DFT results

crystal, symmetry, functional, formation energy [eV/atom]
Hf3TiZn4, P4/mmm, r²SCAN, -0.23
KAgYCl5, C2/c, r2SCAN+rVV10, -2.07